DFT results

tetragonal LiCe2AgO2Te2 in #115 was studied in r2SCAN, where its nearest neighbours (Ce–O) equals 2.39 Å, its nearest neighbours (Ag–Te) equals 2.82 Å and its nearest neighbours (Li–Te) equals 2.82 Å.
Within r2SCAN, trigonal PdCuSb2 in #164 is found to have a nearest neighbours (Pd–Cu) of 2.64 Å and a nearest neighbours (Pd–Sb) of 2.75 Å.